DFT results

α-cristobalite SiO2(101) with 4.9 single silanols per nm², band of the Si-O stretch of OH bonded to Si (mixed with the motion of the slab's own bonds; bend of OH bonded to Si; the higher in wavenumber of 2 such; 2 modes per cell) at the reacting site after the step O-H* + SiMe3(NEt2) → O-SiMe2(NEt2)* + CH4, 1.6 nm² cell
functional: r2SCAN+rVV10
remark: such values missed their lab check in r2SCAN+rVV10; the product may have lower forms
harmonic wave number of the lowest-energy mode in the band: 962 cm⁻¹
harmonic vibrational frequency of the band's highest mode: 975 cm⁻¹
harmonic infrared absorption frequency for surface-normal polarisation: 963 cm⁻¹
IR frequency in the harmonic approximation, with the E-field along the surface: 971 cm⁻¹

otherwise H-covered Si(110), band of the bend of SiH bonded to three Si (2 modes per cell) at the reacting site after the step Cl* + H* → HCl(g) (at two top atoms that face each other across a trough (Ge-Cl and Ge-H)), 1.3 nm² cell
functional: r2SCAN+rVV10
remark: the product may have lower forms
harmonic wave number of the lowest-energy mode in the band: 622 cm⁻¹
harmonic vibrational frequency of the band's highest mode: 630 cm⁻¹

pristine Ru(0001) slab, band of the antisymmetric deformation of CH3 bonded to C (the higher in wavenumber of 2 such; 3 modes per cell) at the reacting site after the step AlMe2(OiPr) → AlMe(OiPr)* + Me*, simulation cell of 1.0 nm²
functional: r2SCAN+rVV10
remark: such values missed their lab check in r2SCAN+rVV10; the product may have lower forms
harmonic wave number of the lowest-energy mode in the band: 1454 cm⁻¹
harmonic vibrational frequency of the band's highest mode: 1484 cm⁻¹

AlN(10-10), with one F on each top Al and one H on each top N, band of the antisymmetric Al-N stretch of NH bonded to three Al (7 modes per cell), simulation cell of 0.9 nm²
functional: r2SCAN+rVV10
harmonic wave number of the lowest-energy mode in the band: 651 cm⁻¹
harmonic vibrational frequency of the band's highest mode: 657 cm⁻¹

hydroxylated monoclinic ZrO₂(001) (bridging OH density 7.5 nm⁻²), band of the bend of OH bonded to two Zr (the 2nd highest in wavenumber of 4 such; 3 modes per cell) at the reacting site after the step O-H* + HfCl4 → O-HfCl3* + HCl, simulation cell of 1.1 nm²
functional: r2SCAN+rVV10
remark: such values missed their lab check in r2SCAN+rVV10; the product may have lower forms
harmonic wave number of the lowest-energy mode in the band: 727 cm⁻¹
harmonic vibrational frequency of the band's highest mode: 759 cm⁻¹

hydroxylated m-HfO₂(-111) with 2.3 terminal and 2.3 bridging OH groups per nm², band of the bend of OH bonded to two Hf (the lower in wavenumber of 2 such; 2 modes per cell) at the reacting site before the step O-H* + Si(nPr)Cl3 → O-Si(nPr)Cl2* + HCl, simulation cell of 1.3 nm²
functional: r2SCAN+rVV10
remark: such values missed their lab check in r2SCAN+rVV10
harmonic wave number of the lowest-energy mode in the band: 923 cm⁻¹
harmonic vibrational frequency of the band's highest mode: 943 cm⁻¹

pristine Ir(111) slab, band of the antisymmetric C-H stretch of CH3 bonded to Pt (6 modes per cell) at the reacting site after the step Pt(MeCp)Me3 → C9H15Pt* + H* (Pt(MeCp)Me3 dissociates at a C-H bond of the ring's methyl), simulation cell of 1.0 nm²
functional: r2SCAN+rVV10
remark: such values missed their lab check in r2SCAN+rVV10; the product may have lower forms
harmonic wave number of the lowest-energy mode in the band: 3094 cm⁻¹
harmonic vibrational frequency of the band's highest mode: 3133 cm⁻¹